DFT results

When the Ca₂Ga₇Ge(100) surface (P4̄m2) is calculated with r2SCAN meta-GGA, the surface energy is 0.62 J/m².
We ran r2SCAN meta-GGA on the Hf₇SiO₁₆(011̄) surface (P1) and found that its surface energy is 1.26 J/m².
We ran r2SCAN meta-GGA on Na₃ZrF₇ (Cm) (NSP calculation) and found that its volume is 13.7 Å³ per atom.
We ran PBEsol+U+V (U and V by linear response) on post-spinel CaV₂O₄ (element: V) and found that its largest moment of an atom by PBEsol+U+V is 1.51 μB.